DFT results

| compound | space group | case | functional | remark | result |
|---|---|---|---|---|---|
| aqueous-phase rupture of the Si–O linkage in Si(OH)3-OGe(OH)3, a cluster mimicking the oxide on SiGe, by the H2PO4⁻ anion | - | 3 added explicit waters, c(etchant) = 1 mol/L, along the associative path | LC-ωPBE-D3(BJ)/SMD//B3LYP-D4 | this method missed its lab check; the change with temperature is unreliable | base-10 logarithm of the per-bond Eyring rate in s⁻¹ at 80 °C and an etchant concentration of 1 mol L⁻¹ 3.5; base-10 logarithm of the per-bond Eyring rate in s⁻¹ at 160 °C and an etchant concentration of 1 mol L⁻¹ 3.0 |
| gas-phase ligand exchange Ru(MeCp)2 + Al(CH3)3 → Ru(MeCp)(CH3) + Al(MeCp)(CH3)2 | - | - | PW6B95-D3(BJ)//ωB97X-D3(BJ) | not checked against measurements; one step's saddle wasn't found in DFT | ΔHTS (298 K, singlet, step 1 of 2, vs. separated reactants) 127.0 kJ/mol |
| SiCl overlayer on Ti5Si3(0001) with both Si and Ti exposed | - | A = 1.44 nm² | optB88-vdW//rev-vdW-DF2 | not checked against measurements; the program warned about an electronic state | adlayer energy of formation normalized per adsorbate, 0.7 adsorbates per nm², reference gases SiH4, HCl and H2 -1.77 eV; adlayer energy of formation normalized per adsorbate, 2.1 adsorbates per nm², reference gases SiH4, HCl and H2 -1.79 eV; adlayer energy of formation normalized per adsorbate, 11.1 adsorbates per nm², reference gases SiH4, HCl and H2 -1.07 eV |
| gallium nitride (GaN) | P63mc | Mn_Ga at a perfect a-type screw dislocation in the basal plane, Burgers vector 1/3⟨11-20⟩, line along ⟨11-20⟩, core structure: shuffle set, in the middle of a six-membered ring, one defect per 12.7 Å of line | HSE06 on r2SCAN geometries | the same calculation in r2SCAN missed its lab check in Si | defect–dislocation binding energy for q = 0, positive for attraction 1.27 eV; defect–dislocation binding energy for q = +1, positive for attraction 1.08 eV; defect–dislocation binding energy for q = -1, positive for attraction 0.87 eV |